DFT results

Rb2CoTe3O12 (space group R-3m, #166) / r2SCAN / sizes of spin moments (with spin-orbit coupling, Co) 0.80 μB
CdIrF6 (space group R-3) / r2SCAN / sizes of spin moments (with spin-orbit coupling, Ir) 0.06 μB / net spin moment (with spin-orbit coupling) 0.12 μB per formula unit
Fe2CoRuP2 (space group Pmc21, #26) / r²SCAN + spin-orbit coupling / orbital moments (spins along a, Co) 0.013 μB / orbital moments (spins along a, Ru) 0.004 μB / orbital moments (spins along c, Co) 0.013 μB / orbital moments (spins along c, Ru) 0.013 μB
Cr4ZnGeC2 (space group P-6m2) / r²SCAN + spin-orbit coupling / magnetic anisotropy constant -0.28 MJ/m³ / magnetic anisotropy energy -0.042 meV per magnetic atom
Na2Co(SeO4)2·2H2O (space group P-1, #2), at 300 K / r²SCAN+U / tunnelling percent of conductivity 20
Ta2Pd5Pt5 (space group C2/m, #12) / r2SCAN / field gradient's asymmetry (Ta) 0.14
double perovskite Ba2DySbO6, tungsten atom occupying an antimony lattice site, in the growth that favours it most / r²SCAN with HSE06 band edges (remark: further charges may be stable) / formation energy with Fermi level in mid gap -0.73 eV
Ba2Pt6InAl (space group R-3m) / r2SCAN / field gradient Vzz (Pt) 25.8 ×10²¹ V/m² / field gradient's asymmetry (Pt) 0.64
TiZn5 (space group Immm, #71) / r2SCAN (remark: With all its spins parallel, the crystal lies 0.42 meV per spin above this order in r2SCAN, which is far more than in the model. So its spins don't follow the model, and none of these values can be relied on) / Curie Weiss temperature 363 K
interface between Ni and CdSe(10-10) / r2SCAN / interface energy 1.19 J/m²
Hf2Cr3Ir (space group P63/mmc, #194) / r²SCAN + spin-orbit coupling / magnetic anisotropy constant 1.14 MJ/m³ / magnetic anisotropy energy 0.23 meV per magnetic atom
CaLaAg (space group I4mm, #107) / r2SCAN / nearest neighbours (Ca–Ag) 3.19 Å / nearest neighbours (La–Ag) 3.25 Å
cristobalite-like germanium(IV) selenide (space group I-42d, #122) / r²SCAN+rVV10 / rms displacement along one axis at 298 K (Ge) 0.107 Å / rms displacement along one axis at 298 K (Se) 0.123 Å
RbMn3FeO8 (space group Cm, #8) / r2SCAN / Neel temperature 125 K / mean field temperature 289 K / Curie Weiss temperature -282 K / magnon bandwidth 63 meV / fastest magnon speed 12 km/s / slowest magnon speed 2.3 km/s
K3FeO3 (space group C2/m, #12) / r²SCAN + spin-orbit coupling / orbital moments (spins along [1 0 −0.52], Fe) 0.017 μB / orbital moments (spins along [0.56 0 1], Fe) 0.017 μB
NaBa4B3N6 (space group Im-3m, #229), at 300 K / r2SCAN / tunnelling percent of conductivity 11